Simulation summary

Mo3B2C in Cmmm by r2SCAN meta-GGA → magnetic moment per atom 0.00 μ_B/atom